* GaB$_{2}$NP$_{2}$ (P3m1): BLYP formation energy -0.39 eV/atom